compound	space group	system	functional	remark	highest phonon wavenumber at q = 0 (without LO–TO splitting) [cm⁻¹]
Zr4Hf	Immm, No. 71	+2% biaxial strain parallel to (010), zero out-of-plane strain	r²SCAN	without LO-TO splitting	162
AgIrSr2C	P4/mmm, No. 123	-	GGA-PBEsol	without LO-TO splitting	761